Computed values

[r²SCAN+U] NiPt(BO₃)₂ [R3̄], T = 600 K: median free path of the heat carriers = 44 nm, median group velocity of heat-carrying phonons = 3.6 km s⁻¹, median lifetime of the phonons responsible for heat conduction = 11 ps